First-principles data

bixbyite Y2O3, nitrogen–hafnium complex (N(O)–Hf(Y)), charge -1, spin 1/2, on the Y site with 6 O at a mean 2.28 Å, about C1 symmetry, nucleus: Y with 6 O at 2.24 to 2.38 Å, 3.81 Å from the atom with the most spin; HSE06 (remark: hardly checked against measurements for such a metal; the orbital term is left out, and may be large; the isotropic part lacks core polarization); ⁸⁹Y hyperfine A-tensor eigenvalue of smallest magnitude: -18.2 MHz; ⁸⁹Y HFC principal value (middle in magnitude): -19.2 MHz; yttrium-89 principal hyperfine coupling of greatest magnitude: -26.5 MHz